DFT results

Calculations on a Ga dangling bond (backed by three N) with added Cl near the interface of SiO2 on the polar faces of GaN (at a depth of 0.7 Å in GaN, measured from interface 1 between its Ga face (0001) and SiO2) with HISS (remark: one site in one model; shallow levels aren't counted; a lower structure may be missing; the passivant also bonds to other atoms; the passivant doesn't stay bonded at the defect; the defect moves or rebonds away from this site) yield a stable charge with the Fermi level at the VBM of GaN of 2 e and a stable charge with the Fermi level at the CBM of GaN of 0.00 e.
With HISS, we obtain for an N vacancy near the interface of Si3N4 on polar GaN surfaces (5.3 Å into amorphous Si3N4 from interface 2 (N face, (000-1), of GaN), site bonded to 3 Si) (remark: one site in one model; shallow levels aren't counted; includes a wider rearrangement of the stack; the defect moves or rebonds away from this site) a stable charge with the Fermi level at the VBM of GaN of 3 e and a stable charge with the Fermi level at the CBM of GaN of -1 e.
Calculations on interstitial H near the Al2O3/GaN(0001) interface (interface 2: Al2O3 on the (000-1) N-terminated face of GaN, site 3.5 Å into the GaN, bonded to 1 N at q = +1, to 3 Ga at q = -1) with HSE (remark: one site in one model; shallow levels aren't counted; its depth differs with its charge) yield a stable charge with the Fermi level at the VBM of GaN of 1 e and a stable charge with the Fermi level at the CBM of GaN of -1 e.